Simulation summary

When Sr2PdGa3 (space group P-6m2) is calculated with DFT-PBEsol (remark: without LO-TO splitting), the highest Γ-point phonon frequency is 219 cm-1.
We ran PET-OMat-S (machine-learned potential) on tetragonal MnRu5Al4 (space group P4/mmm, tetragonal) (remark: without LO-TO splitting) and found that its highest Γ-point phonon frequency is 329 cm-1.
We ran DFT (LDA) on tetragonal NiCu2Al (space group I-4m2, tetragonal) (remark: without LO-TO splitting) and found that its highest Γ-point phonon frequency is 340 cm-1.
We ran DFT-PBEsol on RhCo2 (space group P4/nmm) (remark: without LO-TO splitting) and found that its highest Γ-point phonon frequency is 263 cm-1.
When monoclinic Rh2Pt5 (space group C2/m, monoclinic) is calculated with PET-OMat-S (machine-learned potential) (remark: without LO-TO splitting), the highest Γ-point phonon frequency is 190 cm-1.
When cubic RuPdGa2 (space group Fm-3m, cubic) is calculated with PET-OMat-S (machine-learned potential) (remark: without LO-TO splitting), the highest Γ-point phonon frequency is 184 cm-1.
When monoclinic In5Ga3Te2Se6 (space group Cm, monoclinic) is calculated with rVV10 (remark: without LO-TO splitting), the highest Γ-point phonon frequency is 239 cm-1.
We ran PET-OMat-S (machine-learned potential) on tetragonal CaGa2SiN4 (space group I-42m, tetragonal) (remark: without LO-TO splitting) and found that its highest Γ-point phonon frequency is 793 cm-1.